| Crystal | Space group | Method | Volume per atom [Å³/atom] |
|---|---|---|---|
| rhombohedral SnSiS3 | #161 | rev-vdW-DF2 | 26.5 |
| trigonal Cu2ZrAs2 | #164 | PBEsol | 16.8 |